Within DFT-LDA, a neutral Ru vacancy in RuNiSi2 (space group Pmn21) (32-atom cell, from the pure elements) (remark: doubtful: it includes the strain energy of another functional's geometry) is found to have a formation energy E_f of 3.01 eV.

Within vdW-DF, a neutral vacant S site (VS) (site 2 of 3) in trigonal TaMoS3Se (space group P3m1) (24-atom supercell, referenced to the pure elements) (remark: doubtful: it includes the strain energy of another functional's geometry) is found to have a formation energy E_f of 2.91 eV.

Within DFT (PBE), a neutral interstitial N atom (N_i) in Au (27-atom supercell, referenced to the pure elements) (remark: doubtful) is found to have a formation energy E_f of 4.05 eV.

Within PET-OMAD-S (machine-learned potential), a neutral vacant Si site (VSi) (site 2 of 3) in trigonal GeSi3C3Sn (space group P3m1) (32-atom supercell, referenced to the pure elements) is found to have a formation energy E_f of -0.11 eV.

A neutral vacant As site (VAs) in tetragonal Zn2SiGeAs4 (space group I-4) (40-atom supercell, referenced to the pure elements) was studied in r2SCAN meta-GGA (remark: doubtful), where its formation energy E_f equals 2.61 eV.

The neutral In self-interstitial (In_i) in tetragonal InGa3Sb4 (space group P-4m2) (32-atom supercell, referenced to the pure elements) was studied in r2SCAN meta-GGA, where its formation energy E_f equals 2.00 eV.

A neutral vacant Ga site (VGa) (4-fold site) in orthorhombic Mg2Ga3AlO8 (space group Imm2) (28-atom supercell, referenced to the pure elements) was studied in PW91 (remark: doubtful: it includes the strain energy of another functional's geometry), where its formation energy E_f equals 9.66 eV.

A neutral Cd antisite on the Pb site (CdPb) in rhombohedral PbCdTe2 (space group R-3m) (28-atom supercell, referenced to the pure elements) was studied in PET-OMAD-S (machine-learned potential), where its formation energy E_f equals 0.29 eV.

A neutral Si vacancy (site 5 of 9) in GeSi9 (space group Cm) (30-atom cell, Si-rich) was studied in DFT (PBEsol), where its formation energy E_f equals 3.41 eV.

A neutral Te-on-Pb antisite (site 2 of 3) in Pb5CdTe6 (space group P-1) (24-atom cell, from the pure elements) was studied in r²SCAN+rVV10 (remark: doubtful: it includes the strain energy of another functional's geometry), where its formation energy E_f equals 1.45 eV.

A neutral O interstitial in HfTiSe4 (space group P-3m1) (24-atom cell, from the pure elements) was studied in r2SCAN meta-GGA (remark: doubtful: it includes the strain energy of another functional's geometry), where its formation energy E_f equals -0.78 eV.

Within DFT (PBE), a neutral vacant Y site (VY) in cubic LuYCo4 (space group F-43m) (24-atom supercell, referenced to the pure elements) (remark: doubtful) is found to have a formation energy E_f of 1.54 eV.

A neutral vacant Mn site (VMn) in cubic MnNi2Si (space group Fm-3m) (32-atom supercell, referenced to the pure elements) was studied in DFT (PBEsol), where its formation energy E_f equals 0.43 eV.

Within MACE-MPA-0 (machine-learned potential), a neutral Si antisite on the N site (SiN) in willemite-II Si3N4 (space group I-43d) (Si-rich limit, 28-atom supercell) is found to have a formation energy E_f of 4.66 eV.

A neutral vacant S site (VS) (site 2 of 3) in monoclinic Ta2PdS6 (space group C2/m) (27-atom supercell, referenced to the pure elements) was studied in PET-OMat-S (machine-learned potential) (remark: doubtful: it includes the strain energy of another functional's geometry), where its formation energy E_f equals 2.07 eV.

Within PET-OMat-S (machine-learned potential), a neutral vacant As site (VAs) in rhombohedral B2AsSb (space group R3m) (28-atom supercell, referenced to the pure elements) is found to have a formation energy E_f of 5.43 eV.

Within DFT-LDA, a neutral interstitial H atom (H_i) in trigonal InGaSe2 (space group P-3m1) (32-atom supercell, referenced to the pure elements) (remark: doubtful: it includes the strain energy of another functional's geometry) is found to have a formation energy E_f of 0.98 eV.

Within MACE-MPA-0 (machine-learned potential), a neutral Ga vacancy in InGaNAs (space group R3m) (28-atom cell, from the pure elements) is found to have a formation energy E_f of 2.53 eV.

A neutral single vacancy (VGe) in simple cubic Ge (32-atom supercell, referenced to the pure elements) was studied in r2SCAN meta-GGA (remark: doubtful: it includes the strain energy of another functional's geometry), where its formation energy E_f equals 0.53 eV. Experiment gives Ge (Fd-3m) a vacancy formation energy of 192.9 kJ/mol.

A neutral Mo-on-Te antisite in WMoSe2Te2 (space group P-6m2) (24-atom cell, from the pure elements) was studied in DFT-LDA (remark: doubtful: it includes the strain energy of another functional's geometry), where its formation energy E_f equals 4.38 eV.

A neutral In-on-Ga antisite (next to 1 Ga and 3 Se) in In2Ga2Se3Te (space group P1) (under +1% of biaxial strain in the (100) plane (on the ordered crystal's own axes), 32-atom cell, from the pure elements) was studied in r²SCAN+rVV10, where its formation energy E_f equals -0.17 eV.

Within PET-OMat-S (machine-learned potential), a neutral Te vacancy in rock-salt GaTe (space group Fm-3m) (32-atom cell, Ga-rich) is found to have a formation energy E_f of 0.62 eV.

Within DFT (PBEsol), a neutral Ru antisite on the Hf site (RuHf) in tetragonal SrHfRu2Si2 (space group P4mm) (24-atom supercell, referenced to the pure elements) (remark: doubtful: it includes the strain energy of another functional's geometry) is found to have a formation energy E_f of 2.56 eV.

Within PBE+D3(BJ), a neutral vacant As site (VAs) in tetragonal Al4P2AsSb (space group P-42m) (32-atom supercell, referenced to the pure elements) (remark: doubtful: it includes the strain energy of another functional's geometry) is found to have a formation energy E_f of 3.36 eV.

A neutral As antisite on the Al site (AsAl) (next to 3 As and 1 P) in trigonal GaAl2PAs2 (space group P3m1) (24-atom supercell, referenced to the pure elements) was studied in DFT (PBEsol), where its formation energy E_f equals 2.26 eV.

A neutral vacant Al site (VAl) (site 2 of 5) in trigonal WMoAl10 (space group P312) (36-atom supercell, referenced to the pure elements) was studied in r2SCAN meta-GGA (remark: doubtful: it includes the strain energy of another functional's geometry), where its formation energy E_f equals 2.07 eV.

Within r2SCAN meta-GGA, a neutral W vacancy (site 2 of 4) in WSSe (space group Pm) (24-atom cell, from the pure elements) (remark: doubtful: it includes the strain energy of another functional's geometry) is found to have a formation energy E_f of 5.45 eV.

A neutral interstitial H atom (H_i) in trigonal GeSiC2 (space group P3m1) (36-atom supercell, referenced to the pure elements) was studied in r2SCAN meta-GGA, where its formation energy E_f equals 3.27 eV.

A neutral vacant S site (VS) (site 2 of 2) in orthorhombic LiHS (space group Pcca) (48-atom supercell, referenced to the pure elements) was studied in AM05 (remark: doubtful: it includes the strain energy of another functional's geometry), where its formation energy E_f equals 2.25 eV.

A neutral Ga vacancy (next to 3 As and 1 Sb) in CuPt-ordered Ga2AsSb (space group R3m) (28-atom cell, from the pure elements) was studied in SevenNet-0 (machine-learned potential), where its formation energy E_f equals 1.67 eV.

Within vdW-DF-cx, a neutral vacant Sn site (VSn) in cubic Cs2SnI6 (space group Fm-3m) (36-atom supercell, referenced to the pure elements) (remark: doubtful: it includes the strain energy of another functional's geometry) is found to have a formation energy E_f of 5.05 eV.

Within LAK, a neutral V vacancy in Cs2SrV4O12 (space group P4/mmm) (38-atom cell, from the pure elements) (remark: doubtful: it includes the strain energy of another functional's geometry) is found to have a formation energy E_f of 11.41 eV.